Simulation summary

## Mn solute at the Σ11 (113)/[1-10] symmetrical tilt grain boundary of bcc Mo, one solute per 0.99 nm² of boundary area
DFT (PBEsol) results
remark: only its sign in r2SCAN was checked against measurements
Rice-Wang change in cleavage work per impurity atom (negative when embrittling), impurity at its minimum-energy site on either cleaved surface: 0.58 eV

## F solute atom in the Σ9 (221)/[1-10] symmetric tilt GB of face-centred cubic Cu, one solute per 0.77 nm² of boundary area
DFT (r2SCAN) results
remark: only its sign was checked against measurements
Rice-Wang change in cleavage work per impurity atom (negative when embrittling), impurity at its minimum-energy site on either cleaved surface: -1.99 eV
change in work of separation per unit area (solute at its most stable site on either fracture surface): -0.42 J/m^2

## W at the (10-13)[1-210] symmetric tilt grain boundary of hcp Ru, one solute per 0.67 nm² of boundary area
DFT (PBEsol) results
remark: only its sign in r2SCAN was checked against measurements
effect of solute on work of separation, per solute atom, Rice-Wang (positive = cohesion-enhancing, negative = embrittling), without solute rearrangement to other surface sites: 0.54 eV

## interstitial H at the (211) twin boundary in θ-CuAl2, one solute atom per 0.74 nm²
DFT (PBEsol) results
remark: not checked against measurements
effect of solute on work of separation, per solute atom, Rice-Wang (positive = cohesion-enhancing, negative = embrittling), without solute rearrangement to other surface sites: -0.20 eV

## oxygen at the coincidence-lattice interface of molybdenum (110) with the aluminum-terminated (0001) face of α-phase Al₂O₃, interfacial solute density of one atom per 0.77 nm², 11:4 surface cells in coincidence at 7.1°, Al₂O₃ side strained by 2.4% and -3.9%
RPBE results
remark: the same calculation in r2SCAN missed its lab check; an idealized interface, with no sites tried inside the Al2O3; the cell's two interfaces act on each other across the thin layer
ΔW_sep per solute atom (Rice-Wang), solute on the Mo fracture surface, negative for embrittlement: 0.16 eV

## Cl solute atom in the Σ9 (221)/[1-10] symmetric tilt GB of face-centred cubic Rh, one solute per 0.87 nm² of boundary area
RPBE results
remark: only its sign in r2SCAN was checked against measurements
effect of solute on work of separation, per solute atom, Rice-Wang (positive = cohesion-enhancing, negative = embrittling), without solute rearrangement to other surface sites: -3.02 eV

## Ta solute at the Σ5(210)[001] STGB in fcc Ir, one solute per 0.83 nm² of boundary area
DFT (PBEsol) results
remark: only its sign in r2SCAN was checked against measurements; the fracture surfaces are metastable
Rice-Wang change in cleavage work per impurity atom (negative when embrittling), impurity at its minimum-energy site on either cleaved surface: -0.13 eV

## interstitial F at the (103)[010] symmetric tilt grain boundary in C11b WSi2, one solute atom per 1.00 nm²
DFT (PBEsol) results
remark: not checked against measurements
Rice-Wang change in cleavage work per impurity atom (negative when embrittling), impurity at its minimum-energy site on either cleaved surface: -5.01 eV